1. Ni7PtSi8 (space group P-1), (20-1) surface, no spin: r2SCAN+rVV10 surface formation energy 2.13 J/m2
2. Sr2Au6Ga3 (space group #167): r2SCAN modulus of rigidity 27 GPa, Young's modulus 75 GPa